Simulation summary

clean amorphous InGaZnO$_4$ surface, surface Ga atom (bonded to 3 O, and to N of the adsorbate; 1.9 Å below the adsorbate-free surface's top heavy atom) beside intact adsorbed Ta(NMe2)5, at a coverage of 0.86/nm² by r2SCAN+rVV10 (remark: one small patch, and a learned potential made the glass; partly dissociated, with a bond stretched by over 18%; at best metastable, as a reacted form is lower; a bond of the surface opens) -> shortest bond length Ga-O 1.81 Å, longest bond length Ga-O 1.87 Å, bond length Ga-N (to the adsorbate) 1.91 Å